DFT results

Cu₂MnZr (P4mm) was studied in PBEsol, where its density equals 7.809 g/cm3, its average distance from each atom to its closest neighbor equals 2.606 Å, its lattice constant a equals 4.164 Å, its c-axis length equals 10.05 Å and its average distance from the Mn site to the atoms in its nearest-neighbour shell equals 2.670 Å.